r²SCAN run on Rb2Ba2Mg7Ga4F24(01-12) [P-3m1] finished: specific surface energy = 0.49 J m⁻²
r²SCAN run on K6Mg3As4S14 [I213], (100) surface (remark: may be polar) finished: specific surface energy = 0.36 J m⁻²
r²SCAN run on SrMnBiH(101) [P4/nmm] finished: specific surface energy = 0.67 J m⁻²
r²SCAN run on MgSn2WO6(0001) [R3] finished: specific surface energy = 0.03 J m⁻²
r²SCAN+rVV10 run on ZrTiS6(102) [Pm] finished: specific surface energy = 0.34 J m⁻²
r²SCAN run on RbSnF3(001) [Pnma] finished: specific surface energy = 0.11 J m⁻²
r²SCAN run on Ca4Ti5N9(310) [C2/m] finished: specific surface energy = 0.99 J m⁻²
r²SCAN run on ScSe [P63/mmc], (20-21) surface finished: specific surface energy = 0.82 J m⁻²
r²SCAN run on MgHgZnP2(110) [I41/acd] finished: specific surface energy = 0.55 J m⁻²
r²SCAN+rVV10 run on GaAs5(010) [Pna21] finished: specific surface energy = 0.21 J m⁻²
r²SCAN run on Ti9Sn4O26(401) [C2/m] finished: specific surface energy = 0.76 J m⁻²
r²SCAN+U run on tungstia (WO3) [Cc], (11-1) surface (remark: may be polar) finished: specific surface energy = 0.68 J m⁻²
r²SCAN run on KErO2(10-17) [R-3m] finished: specific surface energy = 0.79 J m⁻²
r²SCAN run on Ca6SiBi2 [P21/c], (100) surface finished: specific surface energy = 0.62 J m⁻²
r²SCAN run on NiPdSi [P-62m], (21-31) surface, no spin finished: specific surface energy = 1.84 J m⁻²
GGA-PBEsol run on Mg2RhAg [Fm-3m], (210) surface finished: specific surface energy = 1.45 J m⁻²
r²SCAN run on ScPd5As [P4/mmm], (112) surface finished: specific surface energy = 1.40 J m⁻²
r²SCAN+rVV10 run on Cs3NaMgSe2I2(001) [I-4m2] finished: specific surface energy = 0.32 J m⁻²
r²SCAN run on LiRu7N2 [R3m], (0001) surface finished: specific surface energy = 1.28 J m⁻²
r²SCAN+rVV10 run on chalcopyrite lithium indium ditelluride(110) finished: specific surface energy = 0.43 J m⁻²
r²SCAN+rVV10 run on Al6Sb4Te3(01-12) [R3] (remark: may be polar) finished: specific surface energy = 0.75 J m⁻²
r²SCAN run on YTa2O5N [Pc], (001) surface finished: specific surface energy = 1.59 J m⁻²
LDA run on Ti3TlN(100) [Pm-3m] finished: specific surface energy = 1.90 J m⁻²
r²SCAN run on 15R-zinc monosulfide(10-11) finished: specific surface energy = 0.62 J m⁻²
r²SCAN+rVV10 run on PbAs2Te4(10-2) [P21/m] finished: specific surface energy = 0.26 J m⁻²
r²SCAN run on LiLu2Mg2AsS4 [C2/m], (31-2) surface finished: specific surface energy = 0.52 J m⁻²
r²SCAN run on Li5MgHf18N24 [P-3m1], (10-12) surface finished: specific surface energy = 1.54 J m⁻²
r²SCAN run on Ir2S3 [Pbcn], (100) surface finished: specific surface energy = 1.05 J m⁻²
r²SCAN run on SiC [Pm-3n], (221) surface finished: specific surface energy = 1.64 J m⁻²; vs experimental value: SiC (hexagonal, P63mc): mean surface energy 3 J/m²
r²SCAN run on LiY2Au6(001) [I4/mmm] finished: specific surface energy = 0.87 J m⁻²
r²SCAN+rVV10 run on Ti5Ru5Sb [P3m1], (0001) surface finished: specific surface energy = 1.59 J m⁻²
r²SCAN run on YAlSi [P63/mmc], (11-20) surface finished: specific surface energy = 1.10 J m⁻²